Computed values

Crystal & System & Theory & Average Co–O_w bond distance [angstrom] & Mean number of hydrogen bonds accepted from the solute by outer-shell water molecules & Average hydrogen-bond number ⟨N_HB⟩ (donor: outer waters, acceptor: solute) \\
\hline
Co(H2O)6³⁺ (aq) & octahedral, singlet & B3LYP-D4/C-PCM with 12 explicit outer waters & 1.920 & 12 & 1 \\